Calculated properties

* amorphous InGaZnO4 of low density (5.24 g/cm³), In atom (bonded to 6 O; 2.86 Å from the defect) at interstitial H (charge +1; as a hydroxyl; nearest metals Zn at 2.4 Å, In at 2.6 Å, In at 2.9 Å, In at 3.1 Å and Ga at 3.2 Å): HSE06 on r²SCAN geometries (remark: such values missed their lab check, which had only other elements; a learned potential made the glass; the sign means little, as η is near 1) ¹¹⁵In nuclear quadrupole coupling constant (C_Q) -278 MHz